{"formula": "hexagonal YPSe2Te2", "sg": "No. 187", "xc": "PBE+D3(BJ)", "volume [Å^3/atom]": 26}
{"formula": "cubic SrZrPt4", "sg": "No. 216", "case": "+0.75% biaxial strain in the (110) plane", "xc": "PBEsol", "volume [Å^3/atom]": 18}
{"formula": "ZrWSe2Te2", "sg": "P2/m", "xc": "PBE+D3(BJ)", "volume [Å^3/atom]": 23}
{"formula": "trigonal ScInGa2O6", "sg": "No. 164", "xc": "MACE-MPA-0+D3(BJ) (machine-learned potential)", "volume [Å^3/atom]": 11}